{"formula": "MgCdTe2", "sg": "Amm2", "xc": "r²SCAN+rVV10", "root-mean-square displacement of Mg along one axis at 298 K [Å]": 0.154, "root-mean-square displacement of Cd along one axis at 298 K [Å]": 0.162, "root-mean-square displacement of Te along one axis at 298 K [Å]": 0.147}
{"formula": "tetragonal IrRuSc4", "sg": "P4/mmm, #123", "case": "193Ir Mössbauer spectrum", "xc": "DFT (r2SCAN)", "ΔEQ(Ir) [mm/s]": 0.78, "principal component of the electric field gradient at the iridium site [×10²¹ V/m²]": 5.07, "asymmetry parameter η of the Ir EFG tensor": 0.00}
{"formula": "tetragonal Rh4NiLa2P3", "sg": "P-4m2, #115", "xc": "DFT (r2SCAN)", "magnon stiffness constant D [meV Å²]": 646, "exchange stiffness parameter [pJ/m]": 1.1}
{"formula": "orthorhombic GaAuSrBa", "sg": "Amm2, #38", "xc": "DFT (r2SCAN)", "principal component of the electric field gradient at the gold site [×10²¹ V/m²]": -29.5, "asymmetry parameter η of the Au EFG tensor": 0.67, "absolute value of eQV_zz/h at the gold nucleus [MHz]": 390, "Au NQR frequency ν_NQR (highest line) [MHz]": 209}